Calculated properties

r2SCAN+U run on ZnNi12O6(OH)10F4 (Cm, No. 8) finished: mass per unit volume = 5.01 g/cc, decomposition energy ΔEd (compound minus competing phases) = 21 meV/atom
DFT (r2SCAN) run on Heusler Pd2TiAl, (111) surface finished: workfunction = 4.65 eV
r2SCAN+rVV10 run on strontium cadmium sulfide Sr2CdS3 (Pnma, No. 62), (100) surface finished: surface energy per unit area = 0.84 J/m^2
r2SCAN+rVV10 run on Mo2Te3Se (R3m) finished: mass per unit volume = 7.41 g/cc, decomposition energy ΔEd (compound minus competing phases) = 27 meV/atom, E_coh per atom = 4.09 eV per atom
r2SCAN+rVV10 run on KCdAs (Pnma) finished: magnetic moment per atom = 0.00 μB/atom
DFT (r2SCAN) run on Na2BaBi3TcO13 (P-3, No. 147) finished: ε_elec from r2SCAN = 3.84
DFT (PBEsol) run on half-Heusler CuCdSb finished: magnetic moment per atom = 0.00 μB/atom
DFT (r2SCAN) run on discandium carbide (Fd-3m, No. 227), (100) surface finished: workfunction = 3.11 eV
DFT (r2SCAN) run on lanthanum silicide La3Si2 (R-3, No. 148), (10-11) surface finished: workfunction = 3.21 eV
r2SCAN+U+rVV10 run on NaCo2O4 (P21/m) finished: maximum local magnetic moment = 1.04 μ_B, net magnetization = 0.00 T, energy change from FM to the most stable non-FM ordering = -18 meV per magnetic atom; vs experiment: Na0.5CoO2 (alloy, Pmmn): ordered moment = 0.34 μB (for Co, Co1 site (larger moment), low temperature, neutron diffraction)
DFT (r2SCAN) run on Ag3Al2Si3BO12 (C2) (remark: no self-trapped carrier was found) finished: EST (electron) = 0.00 eV
DFT (r2SCAN) run on RbCa2Th2Ti4VO16 (P-1, No. 2) finished: computed band gap = 0.40 eV
DFT (r2SCAN) run on aluminum monoxycarbide (Pna21, No. 33) finished: bulk modulus = 165 GPa
DFT (r2SCAN) run on lutetium hafnium nitride LuHfN2 (Fd-3m, No. 227) finished: rigidity modulus = 179 GPa, Young's modulus = 428 GPa
r2SCAN+rVV10 run on PdSe (P42/mmc) finished: E_form = -0.32 eV per atom
r2SCANh run on YMoO3 (Pnma) finished: magnetic moment per atom = 0.00 μB/atom
DFT (r2SCAN) run on LiAsTeO6 (P312, No. 149) finished: elongation of the equilibrium crystal shape = 1, flatness of the crystal's equilibrium form = 3.8, dominant facet family's share of the equilibrium crystal shape (ECS) area = 56 %, average surface energy γ_avg of the Wulff particle = 0.54 J/m^2, formation energy of a 5 nm nanoparticle = -1.308 eV per atom, equilibrium morphology sphericity = 0.71
hybrid DFT (HSE06) run on τ7-Fe2Al3Si3 finished: computed band gap = 0.00 eV
DFT (r2SCAN) run on La6Mg20In3 intermetallic (R-3m, No. 166), H interstitial (H_i) finished: Δμ_tot of the cell upon incorporation of a single H atom = 0.87 μ_B
RPBE run on Fe2Co intermetallic (I4/mmm, No. 139), (110) surface, slab: large finished: adsorption energy of atomic nitrogen at the GGA-RPBE level = -0.63 eV
r2SCAN+rVV10 run on Ag11Cu4Ta4SbTe20 (P-4, No. 81) finished: mass per unit volume = 6.78 g/cc, decomposition energy ΔEd (compound minus competing phases) = 46 meV/atom, E_coh per atom = 3.61 eV per atom, density of states at the Fermi level = 0.33 per eV per atom
DFT (r2SCAN) run on LiY2SbO6 (P21/c, No. 14) finished: V/N = 11.8 Å³/atom
r2SCAN+rVV10 run on K3BiO3 (I-43m) finished: magnetic moment per atom = 0.00 μB/atom
DFT (r2SCAN) run on rock salt calcium sulphide (Fm-3m, No. 225) finished: mass per unit volume = 2.59 g/cc, decomposition energy ΔEd (compound minus competing phases) = -399 meV/atom, E_coh per atom = 4.98 eV per atom; vs experiment: density = 2.58 g/cm³ (oldhamite, specific gravity), cohesive energy = 228 kcal/mol (298 K)
DFT (r2SCAN) run on Mg4PoSe3 (P-3m1, No. 164) finished: E_form = -1.22 eV per atom
r2SCANh run on ordered Ga1.875Al0.125Sn0.875Si0.125O5 (Pm, No. 6) finished: V/N = 11.5 Å³/atom
r2SCAN+rVV10 run on Lu2SeS2 (C2/c, No. 15) finished: V/N = 24.5 Å³/atom
r2SCAN+rVV10 run on ordered Hg0.8Cd0.2Se (I-4m2, No. 119) finished: rigidity modulus = 13 GPa, Young's modulus = 35 GPa
DFT (r2SCAN) run on nickel beryllium silicide Ni5Be4Si2 (Immm, No. 71) finished: rigidity modulus = 99 GPa, Young's modulus = 253 GPa
r2SCAN+D4 run on radium nitride Ra2N (P-3m1, No. 164) finished: mass per unit volume = 6.70 g/cc, decomposition energy ΔEd (compound minus competing phases) = -48 meV/atom, density of states at the Fermi level = 0.52 per eV per atom
DFT (r2SCAN) run on potassium lanthanum gold telluride KLa2AuTe6 (P4/nmm, No. 129) finished: E_form = -1.19 eV per atom
DFT (r2SCAN) run on LuHf2Os6 intermetallic (R-3m, No. 166) finished: bulk modulus = 272 GPa